* TiNi₃Zn₂ (space group P4/mmm, tetragonal): MACE-MPA-0 (machine-learned potential) shear modulus (Hill average) 41.40 GPa, Young's modulus (Hill average) 113.2 GPa, elastic constant C11 184.2 GPa, elastic constant C12 102.9 GPa, elastic constant C13 137.9 GPa, elastic constant C33 155.8 GPa
* minium (Pb₃O₄): PBE0-1/3+SOC calculated widest gap near the Fermi level 3.385 eV, calculated gap between filled and empty levels 3.385 eV [experiment: band gap 2.1 eV (diffuse reflectance spectroscopy)]
* H₂HgNCl (space group Pmma, orthorhombic): r2SCAN+D3(BJ) bulk modulus 38 GPa
* Zr₄GaC₂P (space group P-6m2, hexagonal), Ga-site Sn, substituted fraction x = 1/4: DFT-r2SCAN density of states within about 0.4 eV of the Fermi level 0.336 states/eV per atom
* Sc2Pd2Sn (space group P4/mbm), (100) surface, 11.2 Å film: DFT-HSE06 density of states within about 0.2 eV of the Fermi level 0.393 states/eV per atom
* Ca3Mg2Al (space group P4/mmm): PET-MAD-S 1.6 (machine-learned potential) shear modulus (Hill average) 17.60 GPa, Young's modulus (Hill average) 43.81 GPa, elastic constant C11 39.58 GPa, elastic constant C12 20.55 GPa, elastic constant C13 25.14 GPa, elastic constant C33 36.52 GPa
* Zn₂VO₄(100) surface (space group C2/m, monoclinic), 15.2 Å thick layer: DFT-HSE06 ionization potential 6.63 eV
* Cs2MnCl4 (space group C2/m), Bi substituting for Mn, 1 in 4: SOGGA net spin moment of the cell 4.001 μB, largest spin moment on one atom 4.400 μB